First-principles data

crystal & system & theory & remark & result \\
\hline
amorphous SiOCN with 11% H (modelled as Si40O40N18C10H14) & reaction Si-C + H2S → Si-SH + H-C of one molecule with one Si-C bond, at one 1.98 Å bond picked for a low transition state and for a low product, with the attacked Si bonded to 2 O, 1 N and 1 C, and the leaving C to 2 H and 2 Si at angles of 97°, 109° and 140° to the bond, at the transition state & r2SCAN+rVV10 & the glass is a bond-switching model & q_Bader(attacked Si) 2.92 e; Bader charge of the leaving carbon -1.17 e; net atomic charge of the molecule's S from Bader analysis -0.33 e; Bader effective charge of the H atom that undergoes transfer 0.28 e \\
porous OSG (SiCOH) with CH3/Si = 2/3 (Si27C18O45H54 cell) & reaction Si-CH3 + HBr → Si-Br + CH4 of one molecule with one Si-CH3 bond, at one 1.84 Å bond picked for a low product, with the attacked Si bonded to 3 O and 1 C, and the leaving C to 3 H and 1 Si at angles of 110°, 111° and 111° to the bond, with the molecule beside it, before it reacts & r2SCAN+rVV10 & the glass is a bond-switching model & q_Bader(attacked Si) 3.16 e; Bader charge of the leaving carbon -0.76 e; net atomic charge of the molecule's Br from Bader analysis -0.12 e; Bader effective charge of the H atom that undergoes transfer 0.12 e \\